compound	case	theory	remark	result
amorphous 2:2:1 indium-gallium-zinc oxide	H atom (of a hydroxyl; nearest O at 0.967 and 2.38 Å; its O has Ga at 1.89 Å (which has 4 O), Zn at 2.15 Å (5 O)) at interstitial H (charge +1; as a hydroxyl; nearest metals Ga at 2.3 Å, Zn at 2.6 Å, Ga at 2.9 Å, In at 3.1 Å and Ga at 3.2 Å)	r2SCAN	such values missed their lab check, which had only other elements; a learned potential made the glass; includes a lasting rearrangement of the glass	quadrupole coupling C_Q of ²H 0.298 MHz; field-gradient asymmetry η 0.07
I atom loss from gaseous IrO2I2 to form IrO2I	-	CCSD(T)//ωB97X-D3(BJ)	not checked against measurements; some of this molecule's thresholds have a large triples correction	bond dissociation energy at 0 K 0.33 eV
hfac ligand loss on Ru(0001) (Zn(C2H5)(hfac)* → Zn(C2H5)* + hfac*)	hfac: hexafluoroacetylacetonate	rev-vdW-DF2	this method missed its lab check; the saddle has no imaginary mode on a rigid slab	activation barrier from the adsorbed reactant 0.10 eV; energy of the transition state relative to the gas-phase reactant -2.85 eV
P substituting for Al at the Σ3 (111)[1-10] symmetric tilt grain boundary in RuAl with the CsCl structure	area per solute atom of 0.62 nm²	RPBE	not checked against measurements	segregation energy from a substitutional site in bulk RuAl (negative if bound) (most stable site) -0.13 eV
B at the Σ11 (113)[1-10] symmetric tilt grain boundary in fcc Cu	one solute atom per 0.85 nm²	RPBE	only its sign in r2SCAN was checked against measurements	Rice-Wang change in the work of separation per solute atom (negative if embrittling) (solute left where the cleavage finds it) 0.43 eV
second transition state in the aqueous cleavage of the Si-O bond of Si(OH)2-O in the ring Si(OH)2O(SiH2O)4 (a cluster model of SiO2) by acid hydrolysis with H3O⁺	3 further explicit waters, etchant at 1 mol/L, associative path; at this point: H transfer	B3LYP-D4/C-PCM	-	Si-O distance (bond to the leaving group) 1.849 Å; magnitude of the imaginary frequency 462 cm-1
a-Al2O3/a-In3GaZn2O8 interface with a nearby oxygen vacancy	2.4 Å into the amorphous In3GaZn2O8 from interface 2, total charge +1, reaction: H in the O vacancy → the vacancy + H on a nearby anion	HSE06 + transition-state theory with a kT/h prefactor	one path at one site in one model; may include a change elsewhere in the stack; not checked against measurements	log10 of the zero-point-corrected forward rate per second (at 125 °C) 1.6; log10 of the zero-point-corrected forward rate per second (at 400 °C) 6.4; log10 of the zero-point-corrected reverse rate per second (at 125 °C) 0.9; log10 of the zero-point-corrected reverse rate per second (at 400 °C) 6.0
the reaction C2H5* → CH3CH* + H* on Al-terminated γ-TiAl(110)	-	harmonic transition-state theory on r2SCAN+rVV10//rev-vdW-DF2	the same calculation in rev-vdW-DF2 missed its lab check on barriers; the slab's lower magnetic state isn't used	log10 of the forward rate constant in s⁻¹ (200 °C) 6.7; log10 of the forward rate constant in s⁻¹ (300 °C) 7.7; log10 of the forward rate constant in s⁻¹ (400 °C) 8.4; log10 of the backward rate constant in s⁻¹ (300 °C, per site at unit coverages) 1.9